DFT results

## TiPd6In5 (space group #65)
DFT (r2SCAN) results
energy width ΔE of the hyperbolic window: 0.00 eV
average interband dielectric loss factor ε″ over the 800–2500 nm band: 42

## C12H9Br2IN2Zn (space group P-1)
r2SCAN+rVV10 results
electron effective mass at 12° from the normal to the ac plane: 2.8 m_e
effective electron mass at 17° to the a* axis: 8.0 m_e
electron effective mass at 7° from the c axis: 17 m_e

## Ba4O3 (space group #166)
r2SCAN+rVV10 results
barium 5d density of states at the Fermi energy per eV per barium atom: 0.56
oxygen 2p density of states at the Fermi energy per eV per oxygen atom: 0.038

## Sr2Pd6Ge (space group #12)
DFT (r2SCAN) results
V_zz at the Sr nucleus: 1.30 ×10²¹ V/m²
η_Q(Sr): 0.14
abs(C_Q) for Sr: 9.60 MHz
highest NQR transition frequency for Sr: 1.60 MHz
V_zz at the Ge nucleus: -8.54 ×10²¹ V/m²
η_Q(Ge): 0.21

## KCeInSe3 (space group P21/m)
r2SCAN+rVV10 results
plasma frequency: 1.07 eV
rms Fermi velocity ⟨v_F²⟩^(1/2): 1.08 ×10⁵ m/s
electrical resistivity times electron MFP: 116 ×10⁻¹⁶ Ω m²
minimum plasma energy ħω_p: 0.12 eV
maximum plasma frequency: 1.82 eV
ρλ product along the best axis: 40.4 ×10⁻¹⁶ Ω m²

## Ho2LuN3 (space group #164)
DFT (r2SCAN) results
shortest Lu–N bond length: 2.39 Å
shortest Ho–N bond length: 2.42 Å

## Pd6Cu5Ag (space group #65)
DFT (r2SCAN) results
shortest Pd–Cu bond length: 2.58 Å
shortest Pd–Ag bond length: 2.71 Å

## BaLaBiO4 (space group #74)
DFT (r2SCAN) results
bulk modulus B: 95 GPa